crystal	space group	case	theory	result
Nb₂W	P-3m1, no. 164	-	r²SCAN	unit-cell parameter a 4.604 Å; c-axis length 2.799 Å; volumetric mass density 11.95 g cm⁻³; mean nearest-neighbour distance 2.799 Å; mean Nb–neighbor distance (14 nearest neighbors) 2.999 Å
PdPtSi₄	P4/mmm, no. 123	under 5 GPa	r²SCAN	cell volume per atom 15.5 A^3/atom